Compound  Symmetry  System  Theory  Remark  ²⁷Al CQ [MHz]
wurtzite AlN  P63mc  Y on Al's site next to a vacancy of N, charge 0, spin 1/2, about Cs symmetry, nucleus: Al with 3 N at 1.86 to 1.93 Å, 2.98 Å from the atom with the most spin, mean of 2 alike  DD-PBE0 on HSE06 geometries  the sign means little, as η is near 1  -5.78